Computed values

short-circuited capacitor of (100)-oriented tetragonal ZrO$_2$ (space group P42/nmc) with (001)-oriented nickel electrodes, 8 cation planes thick, clamped to the polar phase's lattice, pseudocubic indices, fourfold axis in the plane along the polar phase's long axis, fcc Ni strained to fit the film, abrupt single-domain model, at the narrower of its two interfaces by r2SCAN+rVV10 (remark: not checked against measurements) -> 2D density of O(film)···Ni(electrode) close contacts 15.0 per nm², smallest interatomic separation between film-side O and electrode-side Ni 1.93 Å, average O–Ni contact length (O in the film, Ni in the electrode) 1.98 Å, 2D density of Zr(film)···Ni(electrode) close contacts 28.1 per nm², smallest interatomic separation between film-side Zr and electrode-side Ni 2.72 Å, average Zr–Ni contact length (Zr in the film, Ni in the electrode) 3.17 Å